Simulation summary

Crystal, Symmetry, System, Functional, Remark, Result
Hf3CsN4, P6_3/mmc, -, r²SCAN, -, total magnetic moment per atom 0.00 μB/atom
AgNa7Te4, P-43m, -, r2SCAN+rVV10, -, G-modulus 12 GPa; tensile modulus 32 GPa
LaTaO4 (lanthanum tantalate), C2/c, -, r²SCAN, -, volumetric mass density 7.70 g/cm^3; E_compound − E_competing phases 7 meV per atom; E_coh per atom 7.37 eV/atom
ScBS3, R-3, -, r²SCAN, -, total magnetic moment per atom 0.00 μB/atom
Li2SnO3 (lithium stannate), Immm, -, r²SCAN, -, atomic volume 9.6 Å^3/atom
GeSi, R-3m, (0001) surface, r²SCAN, -, VBM depth below vacuum 4.95 eV
FeTi2TaO8, Pmma, -, r2SCAN+U, -, atomic volume 12.0 Å^3/atom
Al18Ir4Ba2H, Amm2, no spin, r²SCAN, -, atomic volume 18.8 Å^3/atom
AlMn2O6, Cmmm, -, r²SCAN, -, volumetric mass density 4.73 g/cm^3; E_compound − E_competing phases 84 meV per atom; E_coh per atom 5.19 eV/atom; density of states at the Fermi level 0.31 per eV per atom
Nb2KO4, Pmmn, -, r²SCAN, -, calculated VBM–CBM gap 0.00 eV
Al4CuIr3, Im-3m, -, r²SCAN, -, formation energy per atom -0.83 eV/atom
(CO2)(SO2F2), P-421m, (210) surface, r2SCAN+rVV10, -, γ_surf 0.12 J/m2
Co7PtAs16O48, C2/m, -, r2SCAN+U, -, volumetric mass density 5.89 g/cm^3; E_compound − E_competing phases 23 meV per atom
Zr4Ge3Si5, I-4m2, (1 0 5) surface plane, r²SCAN, -, γ_surf 1.38 J/m2
SnCoMn2Ti4, R-3m, (01-12) surface plane, r²SCAN, -, γ_surf 1.73 J/m2
GdY17FeGa5O36, Cm, -, r²SCAN, the magnetic order is undecided, total magnetic moment per atom 0.03 μB/atom